| compound | symmetry | system | functional | density of electronic states g(E) within roughly 0.4 eV on either side of the Fermi level [states/eV per atom] |
|---|---|---|---|---|
| monoclinic HfZrSe2Te2 | C2/m | superlattice with 2/2 periodicity | DFT (LDA) | 0.250 |
| tetragonal Pt2NiPdSi2 | P-4m2 | superlattice with 2/2 periodicity | DFT (LDA) | 0.410 |